Computed values

With vdW-DF2, we obtain for Ca substituting for Y (next to 1 Sc, 8 Y and 4 Zn) in Y2ScZn (P4mm) (1 in 16) a density of states within about 0.4 eV of the Fermi energy of 1.327 states/eV per atom. With SevenNet-l3i5 (machine-learned potential), we obtain for Ga2SiO (Fdd2) a volume of 17 Å^3/atom. With DFT-PBEsol, we obtain for Ba4Sr3MgSi4 (Pm) a volume of 33 Å^3/atom. Calculations on Pd(Fe)^× (next to 3 Fe, 8 Ni and 1 Pd) in Fe4PdNi7 (P-1) (24-atom cell, from the pure elements) with DFT-PBEsol yield an energy of formation of 0.1 eV. Calculations on the (100) surface of Mg3Pt7 (C2/m) (6.9 Å film) with r²SCAN+D3(BJ) yield a γ_surf of 2.0 J/m^2. Calculations on Vac(Ti)^× in zinc orthotitanate (Zn2TiO4) (Fd-3m) (28-atom cell) with DFT (r2SCAN) yield a mean outward NN displacement Δr around the defect of 0.284 Å and a largest displacement of a host atom of 0.293 Å. With SevenNet-0 (machine-learned potential), we obtain for Mg6MnGa2 (P-62m) (remark: not the ground state; without LO-TO splitting) a highest Γ-point phonon frequency of 213 cm⁻¹. Calculations on Ca(Ag) in LaAgOSe (P4/nmm) (1 in 8) with PET-OMAD-S (machine-learned potential) (remark: doubtful: it relaxed to a cell whose proportions differ from the given one's by over 8%) yield an energy of substitution of -2.0 eV.